{"compound": "MgC₂", "space_group": "#136", "system": "(100)-oriented surface, 7.8 Å thin film", "method": "HISS", "electron affinity χ [eV]": 3.4}